Calculated properties

Compound  Symmetry  Theory  Result
Na₃MgCo₂O₆  C2  HSE06 hybrid DFT  theoretical smallest direct gap 2.95 eV
Na3Sc3USe8  R-3m  r²SCAN+rVV10 shifted to the HSE06 gap  refractive index perpendicular to the c axis at 589 nm 2.85; refractive index nc at 589 nm 2.39
WRu₂Ir  Ama2  r2SCAN meta-GGA  ε2^inter(3 eV) 40; ε2^inter(5 eV) 13
Ca3Ni2Ga3  Cmcm  r2SCAN meta-GGA  C11 82.3 GPa; C12 39.2 GPa; C13 60.5 GPa; C22 72.8 GPa; C23 34.2 GPa; C33 103 GPa